Simulation summary

crystal  system  method  remark  Si 2p3/2 core ionization energy (relative to the vacuum level of the surface with no adsorbate, calibrated using one experimental peak) [eV]  ΔBE(Si 2p3/2) vs. the substrate peak [eV]
SiO2(101) (α-cristobalite, single SiOH: 4.9 nm⁻²)  surface Si atom (bonded to 3 O, and to C of the adsorbate; 1.7 Å below the adsorbate-free surface's top heavy atom) beside reacted C2F4 (turned into C2HF4O (with OH from the slab, on Si)), coverage 0.61 × 10¹⁴ cm⁻²  PBEsol ΔSCF on r2SCAN+rVV10 geometries  its lab check passed, but had no case like this; other products may be lower  108.19  -0.21
2×1-reconstructed Si(100) slab with both atoms of every dimer singly H-terminated  Si atom (in C3H7Cl2Si; bonded to C and 2 Cl, and to Si of the surface) of the adsorbed product of the step Si-H* + Si(nPr)Cl3 → Si-Si(nPr)Cl2* + HCl, coverage 0.85 × 10¹⁴ cm⁻²  HSE06 ΔSCF on r2SCAN+rVV10 geometries  its lab check passed, but had no case like this; the product may have lower forms  106.24  2.33